{"compound": "amorphous SiO2 with 1.4 free OH per nm²", "system": "ligand transfer O* + POCl3 → O-POCl2* + Cl*, which hands Cl to a top Si atom (originally bonded to 4 O), 1.45 nm² cell", "method": "transition-state theory on ωB97M-V//r2SCAN+rVV10 with a CCSD(T) cluster correction", "remark": "not checked against measurements; a lower path may exist; one patch of a glass that a learned potential made; the site is in a strained three-membered ring; the surface is metastable, as it has a lower form", "log10 of the rate of crossing the barrier in s⁻¹ (from the gas at 1 Torr, per free site, 150 °C)": -20.6, "log10 of the rate of crossing the barrier in s⁻¹ (from the gas at 1 Torr, per free site, 250 °C)": -16.6, "log10 of the rate of crossing the barrier in s⁻¹ (from the gas at 1 Torr, per free site, 350 °C)": -13.9, "log10 of the rate constant of crossing the barrier in s⁻¹ (from the adsorbed state, 150 °C)": -18.5, "log10 of the rate constant of crossing the barrier in s⁻¹ (from the adsorbed state, 250 °C)": -12.7, "log10 of the rate constant of crossing the barrier in s⁻¹ (from the adsorbed state, 350 °C)": -8.7}
{"compound": "amorphous HfO₂ with 6.7 F atoms/nm²", "system": "C atom (bonded to H, 2 C and Hf; one of 5 alike) of intact adsorbed HfCp(NMe2)3, surface concentration Γ = 0.84 nm⁻²", "method": "PBEsol ΔSCF on r2SCAN+rVV10 geometries", "remark": "not checked against measurements; one small patch, and a learned potential made the glass; the surface is metastable, as it has a lower form", "core-level C 1s binding-energy shift (relative to C bonded to H, 2 C and Hf in gaseous HfCp(NMe2)3) [eV]": 0.75}